Within r²SCAN, LaCoGe2 (Cmcm) is found to have a per-axis rms displacement of La atoms from equilibrium at 0 K of 0.035 Å, a per-axis rms displacement of Co atoms from equilibrium at 0 K of 0.044 Å and a per-axis rms displacement of Ge atoms from equilibrium at 0 K of 0.042 Å.